{"formula": "monoclinic ordered Cs2Te1.5S1.5", "sg": "P2_1/m, monoclinic", "case": "(001) face", "xc": "r2SCAN+rVV10", "surface energy [J/m2]": 0.27}
{"formula": "monoclinic ZnAlP2N5", "sg": "Cm, monoclinic", "xc": "DFT-HSE06", "calculated least direct gap [eV]": 3.94}
{"formula": "monoclinic Ag3Au3Ge10P12", "sg": "C2, monoclinic", "case": "(11-1) face", "xc": "r2SCAN+rVV10", "remark": "may be polar", "surface energy [J/m2]": 1.03}
{"formula": "rock-salt CaTe", "sg": "Fm-3m, cubic", "xc": "HSE06 with spin-orbit coupling where it matters, over all directions", "electron effective mass [m_e]": 0.36}